Computed values

crystal & symmetry & system & method & remark & lattice parameter a [Å] & avg. dopant–NN distance (8 neighbors) [Å] & ΔV_atom/V_atom [%] \\
\hline
VMn2Al & Fm-3m & Ni substituting for Al, 12.5% Ni & r²SCAN & doubtful & 6.039 & 2.573 & -0.972 \\